* gallium monophosphide (GaP), O-for-P substitution (O_{P}), trigonal C_3v center, charge q = +1: r²SCAN mean O–Ga distance over 3 neighbors of the defect O atom in a 64-site cell with one k-point 2.028 angstrom, net spin magnetic moment 0 Bohr magnetons